Crystal; Symmetry; Functional; Remark; Result
VO(OH); Pc; a test of r2SCAN+U's magnetic order (no splitting calculated); not an altermagnet; mean AM spin splitting at the HSE06 level 0.000 eV
triclinic bismuth iron oxide Bi2FeO5; P1; r2SCAN+U+rVV10; -; formation enthalpy -1.38 eV/atom